{"formula": "Y2OH4", "sg": "R-3m", "xc": "HSE06", "calculated smallest direct gap [eV]": 2.031, "hole effective mass mh* harmonically averaged over directions [m0]": 0.136, "arithmetic mean of the Voigt and Reuss shear moduli [GPa]": 65.16, "Young's modulus E in the Hill approximation [GPa]": 163.2, "elastic stiffness coefficient c11 [GPa]": 227.3, "elastic stiffness coefficient c12 [GPa]": 92.06}
{"formula": "Mn4BC", "sg": "I422", "xc": "HSE06", "remark": "without LO-TO splitting", "maximum zone-center phonon frequency (no LO-TO splitting) [cm-1]": 622}